Computed values

Within r2SCAN with semicore states, the 84 O atoms in amorphous In-Ga-Zn oxide (In:Ga:Zn = 1:3:6) (defect-free, quenched sample 6) (remark: such values missed their lab check; a learned potential made the glass) is found to have a ¹⁷O C_Q magnitude averaged over all sites of 3.57 MHz, a mean absolute ¹⁷O quadrupolar coupling constant C_Q over the 38 sites coordinated by 3 metal atoms of 4.64 MHz and a mean absolute ¹⁷O quadrupolar coupling constant C_Q over the 46 sites coordinated by 4 metal atoms of 2.69 MHz.
amorphous In-Ga-Zn oxide (In:Ga:Zn = 2:1:2) (defect-free) was studied in r2SCAN (remark: such values missed their lab check; a learned potential made the glass), where its average absolute oxygen-17 quadrupole coupling constant C_Q (mean of 7 quenched samples) equals 3.24 MHz, its smallest site-averaged ¹⁷O C_Q magnitude among 7 quenched models equals 3.04 MHz, its site-averaged absolute NQCC (C_Q) of O-17, maximum among 7 quenched structures equals 3.42 MHz, its 1σ of the mean absolute ¹⁷O C_Q over 7 quenched samples equals 0.15 MHz, its average absolute ⁶⁷Zn quadrupole coupling constant C_Q over 7 quenched models equals 20.7 MHz and its minimum mean magnitude of the ⁶⁷Zn nuclear quadrupole coupling constant C_Q over 7 quenched samples equals 18.7 MHz.
Within LAK on r2SCAN geometries, the 90 O atoms in a-GaZnO (Ga:Zn = 1:1) (defect-free, quenched sample 7) (remark: such values missed their lab check; a learned potential made the glass) is found to have a ¹⁷O C_Q magnitude averaged over all sites of 3.82 MHz, a mean absolute ¹⁷O quadrupolar coupling constant C_Q over the 60 sites coordinated by 3 metal atoms of 4.45 MHz and a mean absolute ¹⁷O quadrupolar coupling constant C_Q over the 30 sites coordinated by 4 metal atoms of 2.56 MHz.
Within r2SCAN with semicore states, the 102 O atoms in amorphous In-Ga-Zn-O (In:Ga:Zn = 3:2:1) (defect-free, quenched sample 3) (remark: such values missed their lab check; a learned potential made the glass) is found to have a ¹⁷O C_Q magnitude averaged over all sites of 3.64 MHz, a mean absolute ¹⁷O quadrupolar coupling constant C_Q over the 49 sites coordinated by 3 metal atoms of 4.68 MHz and a mean absolute ¹⁷O quadrupolar coupling constant C_Q over the 52 sites coordinated by 4 metal atoms of 2.69 MHz.